Simulation summary

| compound | symmetry | functional | remark | ΔHf [eV per atom] |
|---|---|---|---|---|
| Ag2CoSn | Pm | PBEsol | - | 0.16 |
| Ag6ZnIn | P4/mmm | PBEsol | doubtful: it includes the strain energy of another functional's geometry | -0.03 |
| HfSnO4 | P-4m2 | LAK | - | -2.88 |
| ordered Sn0.2Ge0.2Si0.6 | Cm | PBEsol | - | 0.08 |
| Y3ScCu4 | Im-3m | LDA | - | -0.21 |
| cubic PbHfO3 | Pm-3m | vdW-DF-C09 | - | -2.77 |
| Cu3MnSb2 | P4mm | PBE | - | 0.06 |
| TaNb2P3 | P-6m2 | PBE | - | -1.01 |
| MoSeTe | P-6m2 | r2SCAN+rVV10 | doubtful: it includes the strain energy of another functional's geometry | -0.49 |
| CdZn4S5 | I-4m2 | PBE | - | -0.79 |
| AgBaLaTeO6 | F-43m | MACE-MPA-0 (machine-learned potential) | - | -1.94 |
| AlGaSe2Te | R3m | PBE+D3(BJ) | - | -0.46 |
| C3Si5 | P3m1 | revPBE | doubtful: it includes the strain energy of another functional's geometry | 0.56 |
| BAl2AsSb2 | Cm | WC | doubtful: it includes the strain energy of another functional's geometry | 0.01 |
| La2Au2MgSn | P3m1 | PBE | - | -0.70 |
| Cd3SeTe2 | C222 | PBE | - | -0.40 |